{"compound": "P4/mmm BaNb7O9(001) on I-42d AgGaS2(101)", "method": "r2SCAN+rVV10", "remark": "this method failed a lab check: work of separation", "work of separation [J/m²]": 0.83}
{"compound": "film of Ge3N4 (10-10) on Bi2O2Se (103)", "method": "r2SCAN+rVV10", "work of separation [J/m²]": 1.61, "shortest distance across [Å]": 1.80, "interface dipole [eV]": 0.91}
{"compound": "film of BeS (100) on CdCN2 (01-12)", "method": "r2SCAN+rVV10", "work of separation [J/m²]": 0.95, "shortest distance across [Å]": 1.64, "interface dipole [eV]": 0.60}
{"compound": "R-3m MgB9N(0001) on R-3c LaAlO3(0001)", "method": "r2SCAN+rVV10", "work of separation [J/m²]": 1.54, "shortest distance across [Å]": 1.40, "interface dipole [eV]": 0.61}